Calculated properties

At the PET-OMat-S (machine-learned potential) level, Sn₇Se₆Te in C2/m shows a heat of formation of -0.42 eV per atom.
At the PBEsol+D3(BJ) level, Sn₃Si in P4̄m2 shows a heat of formation of 0.10 eV per atom.